DFT results

high-temperature La2WO6, -2.25% biaxial strain parallel to (001) | PBEsol | lowest ω_opt(Γ) (< 0 if imaginary) 40.96 1/cm | one-third of the trace of the high-frequency dielectric tensor 4.760 | static refractive index n(0) averaged over directions 2.182
Sc4SnGeSe2 (No. 10) | vdW-DF3-opt2 | cell volume per atom 21.4 Å^3/atom